{"compound": "Ca2CrO3(PO4)", "space_group": "Cm, #8", "method": "r2SCAN+U", "46 component of the elastic stiffness tensor in Voigt notation [GPa]": 21.1}
{"compound": "CuAu2F12", "space_group": "C2/c, #15", "method": "DFT-r2SCAN", "46 component of the elastic stiffness tensor in Voigt notation [GPa]": -4.3}
{"compound": "V6CrPt", "space_group": "Amm2, #38", "method": "DFT-r2SCAN", "11 component of the elastic stiffness tensor in Voigt notation [GPa]": 285, "12 component of the elastic stiffness tensor in Voigt notation [GPa]": 120, "13 component of the elastic stiffness tensor in Voigt notation [GPa]": 126, "22 component of the elastic stiffness tensor in Voigt notation [GPa]": 272, "23 component of the elastic stiffness tensor in Voigt notation [GPa]": 140, "33 component of the elastic stiffness tensor in Voigt notation [GPa]": 279}
{"compound": "Tl4CdI6", "space_group": "P4/mnc", "method": "r2SCAN+rVV10", "11 component of the elastic stiffness tensor in Voigt notation [GPa]": 28.5, "12 component of the elastic stiffness tensor in Voigt notation [GPa]": 12.8, "13 component of the elastic stiffness tensor in Voigt notation [GPa]": 15.0, "33 component of the elastic stiffness tensor in Voigt notation [GPa]": 30.8, "44 component of the elastic stiffness tensor in Voigt notation [GPa]": 12.8, "66 component of the elastic stiffness tensor in Voigt notation [GPa]": 13.0}
{"compound": "ZnSn(SO4)2", "space_group": "R-3, #148", "method": "DFT-r2SCAN", "15 component of the elastic stiffness tensor in Voigt notation [GPa]": 0.9}
{"compound": "BiTeO4", "space_group": "C2, #5", "method": "DFT-r2SCAN", "46 component of the elastic stiffness tensor in Voigt notation [GPa]": 3.9}
{"compound": "Tb5Mg24", "space_group": "I-43m, #217", "method": "DFT-r2SCAN", "11 component of the elastic stiffness tensor in Voigt notation [GPa]": 81.5, "12 component of the elastic stiffness tensor in Voigt notation [GPa]": 21.4, "44 component of the elastic stiffness tensor in Voigt notation [GPa]": 20.1}
{"compound": "beta-pyrochlore RbOs2O6", "method": "DFT-r2SCAN", "11 component of the elastic stiffness tensor in Voigt notation [GPa]": 234, "12 component of the elastic stiffness tensor in Voigt notation [GPa]": 87.8, "44 component of the elastic stiffness tensor in Voigt notation [GPa]": 94.0}
{"compound": "orthorhombic samarium manganite", "method": "r2SCAN+U", "11 component of the elastic stiffness tensor in Voigt notation [GPa]": 190, "12 component of the elastic stiffness tensor in Voigt notation [GPa]": 142, "13 component of the elastic stiffness tensor in Voigt notation [GPa]": 110, "22 component of the elastic stiffness tensor in Voigt notation [GPa]": 301, "23 component of the elastic stiffness tensor in Voigt notation [GPa]": 133, "33 component of the elastic stiffness tensor in Voigt notation [GPa]": 262}
{"compound": "C14H10Li2O6", "space_group": "P21/c, #14", "method": "r2SCAN+rVV10", "46 component of the elastic stiffness tensor in Voigt notation [GPa]": -0.6}
{"compound": "TmFe4Si2", "space_group": "Pnnm, #58", "method": "DFT-r2SCAN", "44 component of the elastic stiffness tensor in Voigt notation [GPa]": 61.2, "55 component of the elastic stiffness tensor in Voigt notation [GPa]": 118, "66 component of the elastic stiffness tensor in Voigt notation [GPa]": 92.9}
{"compound": "Nb2Se3S", "space_group": "P-6m2", "method": "r2SCAN+rVV10", "11 component of the elastic stiffness tensor in Voigt notation [GPa]": 158, "12 component of the elastic stiffness tensor in Voigt notation [GPa]": 52.9, "13 component of the elastic stiffness tensor in Voigt notation [GPa]": 9.3, "33 component of the elastic stiffness tensor in Voigt notation [GPa]": 48.4, "44 component of the elastic stiffness tensor in Voigt notation [GPa]": 9.2}